Calculated properties

| Crystal | System | Theory | Remark | Distance between the attacked and leaving S atoms [Å] | Internuclear distance r between the attacked sulfur and the fluorine of the attacking molecule [Å] | Separation of the migrating hydrogen from the molecule-derived fluorine [Å] | Distance between the leaving S and the transferred H [Å] |
|---|---|---|---|---|---|---|---|
| amorphous GeS2 | reaction S-S + HF → S-F + H-S of one molecule with one S-S bond, at one 2.05 Å bond picked for a low transition state and as typical, with the attacked S bonded to 1 S and 1 Ge, and the leaving S to 1 S and 1 Ge at an angle of 100° to the bond, in the product | r²SCAN+rVV10 | a learned potential made the glass | 3.14 | 1.68 | 4.23 | 1.35 |